Computed values

Within r2SCAN+U, CaMn4O5 (I4/m) is found to have an average linear thermal expansion coefficient at 300 K from r2SCAN+U in the full quasi-harmonic approximation of 14.7 ppm/K and a r²SCAN+U fraction of the positive part of CTE(300 K) compensated by modes with γ_i < 0 of 0.00 %.

Within r2SCAN+U, LaTiRuO₆ (P6₃22, #182) is found to have an average linear thermal expansion coefficient at 300 K from r2SCAN+U in the full quasi-harmonic approximation of 4.6 ppm/K, a r²SCAN+U fraction of the positive part of CTE(300 K) compensated by modes with γ_i < 0 of 8 % and a r2SCAN+U lattice thermal conductivity divided by linear CTE at 300 K of 1.27 MW/m.